First-principles data

- AlVNb2O8 (Cm), spins alternating (110) planes: TM (remark: doubtful: it includes the strain energy of another functional's geometry) relative energy vs. FM start -22.16 meV per V atom
- K2VBr6 (Fm-3m), spins alternating (001) planes: r2SCAN (remark: doubtful: it includes the strain energy of another functional's geometry) relative energy vs. FM start -126.7 meV per V atom